Compound & Symmetry & Case & Theory & Remark & Computed band gap [eV] & experiment \\
\hline
TiPdNiAu & - & (100) film, about 8 Å thick, with Cd for the outermost Au & OFR2 & - & 0.00 & - \\
Cs$_{2}$SnCl$_{3}$Br & No. 107 & - & mBEEF & - & 1.92 & - \\
CoNi$_{4}$Ag$_{3}$ & No. 65 & - & DFT (LDA) & - & 0.00 & - \\
MgMo$_{2}$Si$_{2}$(100) slab & No. 127 & 6.6 Å slab & hybrid DFT (HSE06) & - & 0.00 & - \\
Ga3AlBAs5 & Imm2 & - & sX-LDA & - & 0.97 & - \\
Pt$_{2}$Pd$_{7}$(11$\bar{2}$0) slab & No. 162 & 7.1 Å slab & HISS & - & 0.00 & - \\
Sr$_{2}$AuIn$_{3}$ & No. 8 & - & hybrid DFT (HSE06) & - & 0.00 & - \\
AlInV2O8 & C2/m & - & evGW@r2SCAN & - & 6.48 & - \\
CaMg$_{2}$ZnN & No. 123 & - & hybrid DFT (HSE06) & - & 0.00 & - \\
Nb4Ni & Fmmm & (010) surface, 8.6 Å film & vdW-DF-cx & - & 0.00 & - \\
Ba6Zn3InGe4 & C2 & - & hybrid DFT (HSE06) & - & 0.00 & - \\
Ag6ZnGa5 & C2/m & (010) surface, 8.7 Å film & hybrid DFT (HSE06) & - & 0.00 & - \\
MgHgZn$_{2}$Te$_{4}$ & No. 42 & - & B1WC & - & 1.77 & - \\
HfTaC$_{2}$(100) slab & No. 129 & 4.8 Å slab & hybrid DFT (HSE06) & - & 0.00 & - \\
ZnAlPS & - & (11-20) film, about 13 Å thick (on the ordered crystal's own axes) & TASK & - & 2.69 & - \\
LaYRuCu & - & (110) film, about 7 Å thick, with Au for the outermost Cu & hybrid DFT (HSE06) & - & 0.00 & - \\
Sc$_{2}$CrF$_{8}$(110) slab & No. 12 & 15.3 Å slab & hybrid DFT (HSE06) & - & 3.70 & - \\
Ba5Bi2O2 & C2/m & (110) surface, 10.3 Å film & DFT (LDA) & - & 0.37 & - \\
Ti$_{3}$W(001) slab & No. 63 & 8.8 Å slab & hybrid DFT (HSE06) & - & 0.00 & - \\
Fe2Pd8Au & - & (001) film, about 12 Å thick (on the ordered crystal's own axes), with Cu for the outermost Pd & hybrid DFT (HSE06) & - & 0.00 & - \\
pyrite-type PdN2 & Pa-3 & - & WC & - & 0.16 & - \\
ScBiSb$_{2}$Se$_{6}$ & No. 8 & atomically thin sheet, number of layers: 2 & rVV10 & - & 0.32 & - \\
CrAu$_{8}$Ag$_{2}$(100) slab & No. 2 & 9.8 Å slab & HISS & not the ground state & 0.00 & - \\
InGaSb$_{2}$(110) slab & No. 26 & 11.6 Å slab & DFT (LDA) & - & 0.48 & bulk Ga0.5In0.5Sb (alloy, F-43m): band gap = 0.43 eV \\